O vacancy near the SiO2/Si0.75Ge0.25(001) interface, Si0.75Ge0.25 coherently strained to Si, 5.7 Å into the amorphous SiO2 from interface 1, total charge 0, reaction: Si-Si + HF → Si-F + H-Si | HSE06 + transition-state theory with a kT/h prefactor (remark: one path at one site in one model; an end point may not be fully relaxed; not checked against measurements) | zero-point-corrected log10 of the reverse reaction rate in s⁻¹ at 125 °C: -34.7 | zero-point-corrected log10 of the reverse reaction rate in s⁻¹ at 400 °C: -15.0